When monoclinic Co1 Ni3 Si2 (P2₁/m) (+3.6% (001) biaxial strain, out-of-plane dimension fixed) is calculated with LDA, the average DOS within approximately ±0.4 eV of the Fermi level is 0.547 states/eV per atom, the ΔE vs. the undeformed cell is 40.02 meV per atom and the average in-plane stress (tensile positive) is 15.71 GPa. We ran PBE on W4GeSi7 (Pm) (+3.6% shear strain between [100] and [010]) and found that its average DOS within approximately ±0.4 eV of the Fermi level is 0.159 states/eV per atom, its ΔE vs. the undeformed cell is 10.23 meV per atom and its shearing stress (τ) is 6.487 GPa.